Computed values

When HfS<sub>2</sub> in #166 is calculated with PET-OMat-S+D3(BJ) (machine-learned potential), the volume per atom is 22.0 Å³/atom. We ran PET-OMat-S+D3(BJ) (machine-learned potential) on ordered Sc<sub>0.75</sub>In<sub>0.125</sub>Ga<sub>0.125</sub>N in #160 and found that its volume per atom is 11.2 Å³/atom.